Q: What does transition-state theory on r²SCAN+rVV10 give for the reaction Ru(tmm)(CO)3 → Ru(tmm)(CO)2* + CO* (Ru(tmm)(CO)3 = tricarbonyl(trimethylenemethane)ruthenium) at a full inhibitor layer of 1,2-ethanedithiol (bound by ethanedithiol → C2H5S2* + ½ H2; 3.4 per nm²) on TiN(100) (clean surface) (cell footprint 1.78 nm², gas pressure set to 10 Pa) (remark: not checked against measurements; an unconfirmed saddle; its electronic state is in doubt; the reference layer relaxed to a lower form; with estimated vibrations)?
A: The base-10 logarithm of the Arrhenius A factor for reaction from the adsorbed precursor state in s⁻¹ at 250 °C is 11.3 and the log10 of the rate constant from the adsorbed state in s⁻¹ at 250 °C is -5.0.

Task: estimate the transition-state theory on optB88-vdW//r²SCAN+rVV10 result for the reaction CCTBA → C12H9Co2O6* + H* (by C-H scission; CCTBA = dicobalt hexacarbonyl tert-butylacetylene) at a full inhibitor layer of aniline (bound by aniline → C6H6N* + ½ H2; 1.9 per nm²) on bare Ru(0001) (1.57 nm² cell, gas at 10 Pa) (remark: not checked against measurements; from a constrained structure, not a true saddle; other bonds change too; the inhibitors move aside, over an unknown barrier; the top may be a constrained point on the way into the layer; with estimated vibrations).
Answer: log10 of the rate constant from the adsorbed state in s⁻¹ at 250 °C 7.0

Q: What does transition-state theory on optB88-vdW//r²SCAN+rVV10 give for the reaction C4H9S* + H2 → Et2S + H* at a full inhibitor layer of diethyl sulfide (bound by Et2S → C4H9S* + ½ H2; 2.7 per nm²) on bare Cu(111) (1.48 nm² cell, gas at 10 Pa) (remark: r2SCAN+rVV10 missed its lab check on layers' densities and losses; other bonds change too)?
A: The Arrhenius desorption energy E_des of the gaseous product, T = 250 °C is 0.81 eV and the log10[k_des(product) (s⁻¹)] at 250 °C is 9.9.

Q: What does transition-state theory on optB88-vdW//r²SCAN+rVV10 give for the reaction [C7H15F3NSi]* + MoCl5 → Cl* + [C7H15F3NSi]MoCl4* at a full inhibitor layer of (dimethylamino)dimethyl(3,3,3-trifluoropropyl)silane (bound by SiMe2(C2H4CF3)(NMe2) → SiC7H15NF3* + ½ H2; 2.0 per nm²) on clean (110) facet of Mo (cell footprint 1.54 nm², gas pressure set to 10 Pa) (remark: not checked against measurements; from a constrained structure, not a true saddle; the top may be a constrained point on the way into the layer; with estimated vibrations)?
A: The base-10 logarithm of the reverse rate coefficient in s⁻¹ at 400 °C is -7.1 and the lg of the reactive collision probability at the surface at 400 °C is 0.0.

Task: estimate the rev-vdW-DF2//r²SCAN+rVV10 result for the reaction Ru(tmm)(CO)3 → Ru(CO)3* + tmm* (Ru(tmm)(CO)3 = tricarbonyl(trimethylenemethane)ruthenium) on W(110) with a (2×1) array of threefold-coordinated O adatoms at a coverage of 0.5 ML (surface cell area 1.13 nm²) (remark: r2SCAN+rVV10 missed its lab check on barriers; a structure isn't fully relaxed; the saddle covers only part of the step; the saddle may be that of another motion).
Answer: transition-state level, with the zero of energy at the separated reactants 0.22 eV

Q: What does ωB97M-V//r²SCAN+rVV10 give for the reaction MoH2(PhEt)* + H2 → MoH3(PhEt·H)* on Si(100)-(2×1), with one H on each dimer atom, carrying the product of Mo(PhEt)2 → Mo(PhEt)* + PhEt (with further changes of bonds) (surface cell area 1.18 nm²) (remark: not checked against measurements; a lower path may exist; the precursor's own reaction is doubtful)?
A: The activation barrier from the adsorbed state is 1.73 eV and the transition-state level, with the zero of energy at the separated reactants is 1.61 eV.

Task: estimate the transition-state theory on optB88-vdW//r²SCAN+rVV10 result for the reaction O-[C3H9Si]* + Si(NCO)4 → O-Si(NCO)3* + [C3H9Si]NCO at a full inhibitor layer of (dimethylamino)trimethylsilane (bound by SiMe3(NMe2) + H* → SiC3H9* + C2H7N; 2.8 per nm²), less one molecule per cell, on amorphous SiO2 with 4.1 OH per nm² (1.45 nm² cell, gas at 10 Pa) (remark: not checked against measurements; one patch of a glass that a learned potential made; the slab has a lower form; with estimated vibrations).
Answer: log10 of the rate constant from the adsorbed state in s⁻¹ at 250 °C -12.4

Task: estimate the transition-state theory on r²SCAN+rVV10 result for MoF6 adsorbed on (-111) facet of monoclinic HfO2 bearing 2.3 terminal and 2.3 bridging hydroxyl (OH) groups per square nanometer (cell footprint 1.31 nm², gas pressure set to 10 Pa) (remark: not checked against measurements; includes a rearrangement of the surface; the adsorbed molecule has a nearly broken bond; the reference surface relaxed to a lower form).
Answer: log10 of the equilibrium site occupancy (fraction of sites) by the intact molecule at 250 °C, neglecting reactions 0.0

Task: estimate the HSE06-D3(BJ)//r²SCAN+rVV10 result for the reaction Si3H8 → SiH(SiH3)2* + H* (with one of the surface's OH pulled off it and onto the Si in the product's settled form, so that the unit has no bond to the surface) on amorphous Al2O3 with 7.2×10¹⁴ OH/cm² (surface cell area 1.11 nm²) (remark: r2SCAN+rVV10 missed its lab check on barriers; a higher saddle may lie on the way; one patch of a glass that a learned potential made; the slab has a lower form).
Answer: transition-state level, with the zero of energy at the separated reactants 0.53 eV

Task: estimate the transition-state theory on rev-vdW-DF2//r²SCAN+rVV10 result for H2 adsorbed on Cu2O(100) with 5.6 bridging OH per nm² (a model of copper's native oxide), carrying the product of O-H* + WF6 → O-WF5* + HF (cell footprint 1.43 nm², gas pressure set to 10 Pa) (remark: not checked against measurements).
Answer: log10 of the equilibrium site occupancy (fraction of sites) by the intact molecule at 250 °C, neglecting reactions -7.9

Q: What does rev-vdW-DF2//r²SCAN+rVV10 give for the reaction [C7H5O2]* + MoO2Cl2 → Cl* + [C7H5O2]MoO2Cl at a full inhibitor layer of benzoic acid (bound by PhCOOH + NH2* → C7H5O2* + NH3; 4.3 per nm²), less one molecule per cell, on a-Si3N4 surface bearing 4.3 NH2 groups and 4.3 NH groups per nm² (surface cell area 1.16 nm²) (remark: not checked against measurements; its edge-sharing tetrahedra may be unusually reactive; one patch of a glass that a learned potential made; the slab has a lower form)?
A: The adsorbed-product state energy with respect to the isolated reactants is 0.19 eV.

Q: What does optB88-vdW//r²SCAN+rVV10 give for the reaction [C5H4N]* + HfCl4 → Cl* + [C5H4N]HfCl3* at a full inhibitor layer of pyridine (bound by pyridine → C5H4N* + ½ H2; 5.2 per nm²) on bare cubic TaN(100), distorted (surface cell area 1.54 nm²) (remark: not checked against measurements; from a constrained structure, not a true saddle; its electronic state is in doubt; the ideal slab's distortion is peculiar to this cell; the reference layer relaxed to a lower form)?
A: The activation barrier from the adsorbed state is 4.16 eV.